{"formula": "α-cristobalite SiO2(101) with 4.9 single silanols per nm²", "case": "reaction O-Mg(C5H5)* + NH3 → O-Mg(NH2)* + CpH (co-reactant's ligand exchange; following O-H* + MgCp2 → O-Mg(C5H5)* + CpH; the grafted Mg is bonded to one O and one OH of the surface), 1.63 nm² cell", "xc": "transition-state theory on HSE06-D3(BJ)//r²SCAN+rVV10", "remark": "r2SCAN+rVV10 missed its lab check on barriers", "decadic logarithm of the rate per available site in 1/s, from the gas phase over the barrier, at 1 Torr and 200 °C": -1.2, "decadic logarithm of the rate per available site in 1/s, from the gas phase over the barrier, at 1 Torr and 300 °C": -0.6, "decadic logarithm of the rate per available site in 1/s, from the gas phase over the barrier, at 1 Torr and 400 °C": -0.2, "base-10 logarithm of the rate constant (s⁻¹) at 100 °C, with the adsorbed state as the initial state": -4.7, "base-10 logarithm of the rate constant (s⁻¹) at 200 °C, with the adsorbed state as the initial state": -1.0, "base-10 logarithm of the rate constant (s⁻¹) at 300 °C, with the adsorbed state as the initial state": 1.4}
{"formula": "(2×1) phase of Cl-covered Si(001)", "case": "reaction PH3(g) + Cl* → PH2* + HCl(g) (exchange with a surface group; the two bonds swap partners) at a surface Si atom, in-plane supercell area 2.36 nm²", "xc": "transition-state theory on RPBE//r²SCAN+rVV10", "remark": "not checked against measurements", "decadic logarithm of the rate per available site in 1/s, from the gas phase over the barrier, at 1 Torr and 400 °C": -10.7, "decadic logarithm of the rate per available site in 1/s, from the gas phase over the barrier, at 1 Torr and 600 °C": -7.7, "decadic logarithm of the rate per available site in 1/s, from the gas phase over the barrier, at 1 Torr and 800 °C": -5.7, "decadic logarithm of the rate per available site in 1/s, from the gas phase over the barrier, at 1 Torr and 1000 °C": -4.3}